Ga4Fe3(20-1) surface [C2/m, #12]
functional: DFT (r2SCAN)
adsorption energy of F by r2SCAN: -0.958 eV

Ta2N(0001) surface [P-31m, #162], slab: large
functional: DFT (r2SCAN)
adsorption energy of F by r2SCAN: -2.161 eV

Pt3Fe3V2(112) surface [Pmmm, #47]
functional: DFT (r2SCAN)
adsorption energy of F by r2SCAN: -1.468 eV

Mn3Co4Si [I4/mmm], (100) surface
functional: DFT (r2SCAN)
adsorption energy of F by r2SCAN: -1.441 eV

Ga4Nb2Dy(101) surface [I4/mmm, #139]
functional: DFT (r2SCAN)
adsorption energy of F by r2SCAN: -1.792 eV

Nb2Zr2C3(0001) surface [R-3m, #166], slab: large
functional: DFT (r2SCAN)
adsorption energy of F by r2SCAN: -2.125 eV

Zr4MgN5(001) surface [I4/m, #87]
functional: DFT (r2SCAN)
adsorption energy of F by r2SCAN: -2.388 eV

A15 Nb3Ge(211) surface
functional: DFT (r2SCAN)
adsorption energy of F by r2SCAN: -2.242 eV

Hf6C5 [C2/m, #12]
functional: DFT (r2SCAN)
adsorption energy of F by r2SCAN: -2.403 eV

ZrHf2O(021) surface [Cc, #9]
functional: DFT (r2SCAN)
adsorption energy of F by r2SCAN: -3.242 eV

δ′-Ti2N
functional: DFT (r2SCAN)
remark: −2.32 eV on another face
adsorption energy of F by r2SCAN: -2.729 eV

Ir2Zr3Ho(111) surface [Fd-3m, #227], slab: large
functional: DFT (r2SCAN)
adsorption energy of F by r2SCAN: -3.123 eV